Computed values

monoclinic LaMg3Sb5Se6S6 (Cm, No. 8) by MPB, on r²SCAN with the gap of HSE06 -> least pitch of two waveguides at 1310 nm 1091 nm
triclinic Cu4Al4Si7P12Se4 (P1, No. 1) by MPB, on r²SCAN with the gap of HSE06 -> least pitch of two waveguides at 1310 nm 1021 nm
rhombohedral Cu3ZnRe6AsTe3S7 (R3c, No. 161) by MPB, on r²SCAN with the gap of HSE06 -> least pitch of two waveguides at 1310 nm 871 nm
GaAl6Sb7 (R3m) by MPB, on r²SCAN with the gap of HSE06 -> least pitch of two waveguides at 1310 nm 919 nm
1T-HfS2 by MPB, on r²SCAN+rVV10 with the gap of HSE06 -> least pitch of two waveguides at 1310 nm 1095 nm
hexagonal MoB2S4 (P6_3/mmc, No. 194) by MPB, on r²SCAN+rVV10 with the gap of HSE06 -> least pitch of two waveguides at 1310 nm 955 nm
ScIn3S6 (R3) by MPB, on r²SCAN with the gap of HSE06 -> least pitch of two waveguides at 1310 nm 1189 nm